DFT results

bare Ru(0001) versus methylated amorphous SiO2 (a model of SiOCH), with 2.8 Si-CH3 and 1.4 OH per nm², initial uptake of dicarbonyl(cyclopentadienyl)(ethyl)ruthenium after the inhibitor bis(dimethylamino)dimethylsilane (100 Pa; a full layer wherever it stays), precursor at 10 Pa by transition-state theory on rev-vdW-DF2//r²SCAN+rVV10 (no better than guessing on published processes) (remark: this method missed its lab check on sticking probabilities; first steps on ideal surfaces, not a film's selectivity; one patch of a glass that a learned potential made; the slab may have a lower form; this approach missed its lab check on selectivity; uptake on Ru(0001) may be too high) => base-10 logarithm of the uptake rate on Ru(0001) relative to SiOCH at 150 °C 7.0, base-10 logarithm of the uptake rate on Ru(0001) relative to SiOCH at 250 °C 4.8, base-10 logarithm of the uptake rate on Ru(0001) relative to SiOCH at 350 °C 3.7